{"formula": "Ga2Al3InN6", "sg": "P1", "xc": "MACE-MPA-0+D3(BJ) (machine-learned potential)", "GaAl2N3–GaIn2N3 mixing energy (Cc endmembers as reference) [meV per atom]": 16.76}
{"formula": "monoclinic GaAlInN3", "sg": "Cc, monoclinic", "xc": "HSE06", "remark": "doubtful: it includes the strain energy of another functional's geometry", "GaAl2N3–GaIn2N3 mixing energy (Cc endmembers as reference) [meV per atom]": 16.93}